Computed values

Compound; Symmetry; Method; Computed energy gap [eV]; lab value
Be35PdO36 (beryllium palladium oxide); Cm, no. 8; r2SCAN; 0.8; -
SrMgF4 (strontium magnesium fluoride); Cmc2_1, no. 36; r2SCAN; 7.8; -
CuAlGeSe4; I-4; r2SCAN; 1.3; CuAlGeSe4 (tetragonal): band gap 2.25 eV
Cr7IrN16 (chromium iridium nitride); Amm2, no. 38; HSE06; 0.0; -
SrAlSi5O2N7; P1; HSE06; 4.8; -
Sc2CSe; R-3m, no. 166; HSE06; 0.0; -
orthorhombic BaCeO3; Pnma, no. 62; HSE06; 4.2; optical gap 3.1 eV (powder, onset of absorption edge, air-annealed, optical transmission)
Ba2Ag2Te3; C2/m; HSE06; 2.0; -
InGaAsP; R3m; HSE06; 1.1; -
NaBa4B3N6; Im-3m, no. 229; HSE06; 3.2; -
Sillén-type BaBiO2Br; Cmcm, no. 63; r2SCAN; 3.6; -
Sr8Ca18HgO27; R-3m; DD-RSH-CAM with spin-orbit coupling; 5.2; -